formula; space group; case; functional; remark; result
cubic hafnium(IV) carbide; Fm-3m; interstitial Au (Au_i) diffusion; optB86b-vdW on r²SCAN geometries; not checked against measurements; "E_m (3D) 3.20 eV; dissolution energy of Au at the rate-limiting saddle point (reference: bulk gold) 11.02 eV; true interstitial energy above the ground-state configuration on a host lattice site 2.49 eV; migration barrier for purely interstitial diffusion, without occupying a host lattice site 0.71 eV"
O2 adsorbed on Ir(211) precovered with 1.8 CH2CHCH2 per nm²; -; 1.09 nm² cell; rev-vdW-DF2; this method missed its lab check on clean surfaces; chemisorption or physisorption energy (negative if bound) -2.60 eV